Simulation summary

Calculations on neutral v<sub>Se</sub> (site 4 of 4) in S<sub>2</sub>Se<sub>8</sub>Zr<sub>5</sub> [C2/m, No. 12] (30-atom simulation cell) with r²SCAN+D3(BJ) (remark: doubtful: the moment doesn't fit the electron count, so bands are partly filled on this k-mesh) yield a net spin moment of the cell of 1.108 μB and a largest spin moment on one atom of 0.288 μB.
With optB88-vdW, we obtain for the (100) surface of FePd6Zn5 [C2/m] (13.0 Å film) a work function of 4.61 eV.
Calculations on Bi<sub>2</sub>Ca<sub>2</sub>O<sub>8</sub>PSb [Cm, No. 8] with DFT (r2SCAN) yield a mean electron mass of 0.96 electron masses.
With hybrid DFT (HSE06), we obtain for CoSe<sub>2</sub>Zr<sub>6</sub> [P31m, No. 157] a density of states within about 0.4 eV of the Fermi level of 0.476 states/eV per atom.
Calculations on neutral Ni<sub>Si</sub> in BNi<sub>6</sub>Si<sub>2</sub> [P31m, No. 157] (27-atom simulation cell) with hybrid DFT (HSE06) yield a density of states within about 0.4 eV of the Fermi level of 0.392 states/eV per atom.
Calculations on the Al<sub>2</sub>GaInO<sub>6</sub>(001) surface [C2/c, No. 15] (t<sub>film</sub> = 7.8 Å) with DFT-PBEsol yield an electron affinity of 5.37 eV.
Calculations on a thin (001)-oriented layer of Cu<sub>4</sub>Pt (thickness of about 7 Å, with substitution of the outermost Cu by Co) with HSEsol yield a calculated band gap of 0.00 eV.
With PET-MAD-S 1.6 (machine-learned potential), we obtain for PbS<sub>2</sub>Sn [Pmmn, No. 59] an energy of formation of -0.56 eV per atom.